With r2SCAN+rVV10, we obtain for (cyclopentadienyl)tris(dimethylamido)hafnium adsorbed on a full inhibitor layer of trimethoxy(phenyl)silane (bound by SiPh(OMe)3 + H* → SiC8H11O2* + CH4O; 2.5 per nm²) on a-HfO₂ slab with 6.7 surface OH per nm² (A = 1.19 nm² per cell) (remark: one patch of a glass that a learned potential made) a smallest separation between an H atom of the molecule and an O atom of an inhibitor of 2.28 Å, a h(Hf) of the precursor above the uppermost heavy atom of the unperturbed layer of 1.8 Å and a Q_Bader(adsorbate) of 0.01 e.